Formula & Symmetry & Functional & G-modulus [GPa] & Elastic modulus [GPa] \\
\hline
BaLa2Mn6Si6 & I4/mmm & DFT-r2SCAN & 55 & 129 \\
Mn3Al4 & Immm & DFT-r2SCAN & 65 & 150 \\
Cr3GeC & Cmcm & DFT-r2SCAN & 95 & 232 \\
LaThN2 & R-3m & DFT-r2SCAN & 80 & 204 \\
SrAs2P & C2/m & DFT-r2SCAN & 22 & 58 \\
ScTi2N2 & R-3m & DFT-r2SCAN & 103 & 262 \\
PtZnSn & F-43m & DFT-r2SCAN & 26 & 72 \\
TiVC2 & R-3m & DFT (LDA) & 227 & 550 \\
zinc blende gallium bismide & F-43m & DFT-r2SCAN & 24 & 60 \\
Nd7Se8 & Fm-3m & r2SCAN+rVV10 & 39 & 99 \\
Ba2NbS4 & I4/mmm & DFT-r2SCAN & 33 & 86 \\
Eu2Zn2As3 & C2/m & r2SCAN+rVV10 & 39 & 96 \\
Zr4AlN2 & Cmcm & DFT-PBEsol & 98 & 247 \\
Sr3Nb2O7 & Cmcm & DFT-r2SCAN & 72 & 187 \\
Ca4Fe2O7 & Cmce & DFT-r2SCAN & 60 & 154 \\
HoB & Cmcm & r2SCAN+D4 & 54 & 130 \\
ScWO4 & P-1 & DFT-r2SCAN & 85 & 223 \\
CrTiSbO6 & P42nm & r2SCAN+U & 115 & 294 \\
Mg3In5 & I4/mmm & r2SCAN+rVV10 & 17 & 46 \\
Bi4TeS2 & R-3m & r2SCAN+D4 & 19 & 49 \\
Sc3CuN & Imma & DFT-r2SCAN & 67 & 169 \\
PZT 20/80 (Pb5ZrTi4O15) & Cmm2 & r2SCAN+rVV10 & 56 & 144 \\
RbNi5Sb3 & Cmcm & DFT-r2SCAN & 33 & 88 \\
Ta2Pd9Ag & P4/mmm & DFT-r2SCAN & 84 & 221 \\